DFT results

Crystal & Functional & Remark & Point-defect segregation energy from bulk NiSi (negative if exothermic) [eV] \\
\hline
diffusion of the Si self-interstitial along the (110) twin boundary in MnP-type NiSi & DFT-PBEsol & not checked against measurements; the defect's lowest form includes an antisite, and might come apart & -0.56 \\